First-principles data

Crystal & Space group & Case & Functional & Remark & Calculated width of the largest electronic gap close to E$_{F}$ [eV] \\
\hline
SnSi$_{5}$C$_{6}$ & P3m1 & neutral vacancy on the Si sublattice (site 3 of 5), supercell size: 48 atoms & HSE & doubtful & 0.760 \\